Compound & Symmetry & System & Method & Remark & Result \\
\hline
H$_{2}$S$_{2}$SeTh$_{2}$ & R$\bar{3}$m, no. 166 & 2D form, 1 layer & r²SCAN+rVV10 & - & electron effective mass 0.68 m0 \\
Ir$_{5}$Rh & Amm2, no. 38 & (1 1 0)-oriented surface, 4.6 Å film & r2SCAN & doubtful & DOS within ~0.2 eV of E$_{F}$ 1.473 states/eV per atom \\